We ran PBEsol on HSE06 geometries on the (C(i) + C(i)) complex in Si-I (charge -1, spin 1/2, about Cs symmetry, nucleus: Si with 1 C at 1.79 Å and 3 Si at 2.33 to 2.38 Å, 1.79 Å from the atom with the most spin) (remark: the isotropic part lacks core polarization) and found that its isotropic hyperfine constant a(²⁹Si) is 14.3 MHz and its anisotropic part b of the silicon-29 hyperfine interaction (where A∥ = a + 2b) is 0.87 MHz.